DFT results

Al2GeS (I-42d), -1.5% biaxial strain in the (110) plane, other dimensions held | PBE0+SOC | lowest optical phonon at the zone centre (negative if imaginary): 96.54 cm⁻¹
Ga₃InSb₃As (Pmm2, no. 25) | SevenNet-0 (machine-learned potential) | highest zone-centre vibration of the computed cell: 190.8 cm⁻¹ | energy of mixing from InGa3As4 and InGa3Sb4 in the Pmm2 structure: 11.95 meV/atom
LuGeS (P4/nmm, no. 129) | r²SCAN | density of states within about 0.2 eV of the Fermi level: 0.267 states/eV per atom | Drude plasma energy (mean over directions): 5.781 eV | Drude plasma energy (in the basal plane): 7.011 eV | Drude plasma energy (along c): 1.401 eV | resistivity times mean free path, ρλ (mean over directions): 16.13 10⁻¹⁶ Ω m² | resistivity times mean free path, ρλ (in the basal plane): 11.21 10⁻¹⁶ Ω m²
SnIn₄ (C2/m, no. 12) | rev-vdW-DF2 | density of states within about 0.2 eV of the Fermi level: 0.452 states/eV per atom
BaCaN12 (Pm) | HSE | calculated band gap: 5.05 eV
LiNaK₂Te₂ (P4̄m2, no. 115) | HSE | calculated smallest direct gap: 3.143 eV
BiNa₂Rb (Fm3̄m, no. 225) | PET-OMAD-S (machine-learned potential) | formation energy: -0.38 eV/atom
pyrite-type NiAs₂ (Pa3̄, no. 205) | r²SCAN | density of states within about 0.4 eV of the Fermi level: 0.236 states/eV per atom
Al₄NPAs₂ (I4̄, no. 82) | PET-OMAD-S+D3(BJ) (machine-learned potential) | shear modulus (Hill average): 45.52 GPa | Young's modulus (Hill average): 118.5 GPa | elastic constant C11: 139.9 GPa | elastic constant C12: 80.21 GPa | elastic constant C13: 80.35 GPa | elastic constant C33: 137.2 GPa
Nb₂C (Pnnm, no. 58) | LDA+SOC | density of states within about 0.2 eV of the Fermi level: 0.468 states/eV per atom
WMoSi4 (P4/nmm) | DFT-LDA | volume: 13.2 Å³/atom
ScGaAl2N4 (P-42m), +1% biaxial strain in the (001) plane | HSE | calculated band gap: 4.25 eV